DFT results

MgGe2I6 in C2/m was studied in HSE06 hybrid DFT, where its computed minimum direct energy gap equals 3.013 eV.
Ti₂Ta₂Co in #139 was studied in HSEsol, where its spin polarisation in the vicinity of the Fermi level equals 10.29 % and its max. atomic spin moment ms equals 1.600 Bohr magnetons.
Within r2SCAN meta-GGA, ZrF in P42/mmc is found to have a near-Fermi-level density of states (DOS, window half-width ≈ 0.4 eV) of 0.720 states/eV per atom.
Within r2SCAN meta-GGA, a (101̄0) slab of Fe₂PtNi in #166 (6.8 Å thin film) is found to have an E_vac − EF of 4.73 eV.
Within r2SCAN meta-GGA, a Si_Al center in Sc₉ZrAl₂ in #123 (substituted fraction x = 1/4) is found to have an a-axis length of 4.439 angstrom, a c of 13.58 angstrom, a ⟨dNN⟩ (dopant site, 12-fold coordination) of 3.115 angstrom and a lattice volume change on a per-atom basis of -1.347 %.
Within HSE12, a (010) slab of MgCdSSe in #6 (10.4 Å thin film) (remark: doubtful: it includes the strain energy of another functional's geometry) is found to have a surface energy γ of 0.45 J/m2.
A Se_I center in a sheet of RhClI₂ (substituted fraction x = 1/16) was studied in DFT-LDA, where its VBM depth below vacuum equals 5.55 eV.
Hf substituting for Zr (14-fold site) in Zr5Ga4 in P63/mcm (1 in 20) was studied in r2SCAN+SOC, where its near-Fermi-level density of states (DOS, window half-width ≈ 0.4 eV) equals 0.844 states/eV per atom.
Cs₃FeBr₅ in #140 was studied in HSE06 hybrid DFT (remark: doubtful), where its computed largest energy gap near the Fermi level equals 3.411 eV.
Within LAK, ZnSnGeO₅ in #15 (remark: doubtful) is found to have a harmonic mean of the directional hole effective masses of 1.606 mₑ.
Within HSE12s, a (101) slab of Mg₅Zr₄ (approximately 8 Å in thickness, {103}-oriented with respect to the parent tetragonal axes) (remark: doubtful: this k-mesh is coarse for a metal) is found to have an E_vac − EF of 3.65 eV.
Within r2SCAN meta-GGA, a neutral Pt vacancy (site 3 of 3) in Pt5Pd in P4/mmm (24-atom cell, Pt-rich) is found to have a defect formation energy of 0.78 eV.